Calculated properties

compound, symmetry, system, theory, remark, result
tetragonal Sc₅SnBi₄, "I4/m, #87", "Pb-for-Bi substitution (Pb_Bi), sublattice concentration 1/12", DFT (PBEsol), -, density of states within about 0.4 eV of the Fermi level 0.418 states/eV per atom
H2MnOCl2, Pnma, "P substituting for O, 25% P", PBEsol+U, "doubtful: the moment doesn't fit the electron count, so bands are partly filled on this k-mesh", net spin moment of the cell 20.2 μB; largest spin moment on one atom 4.644 μB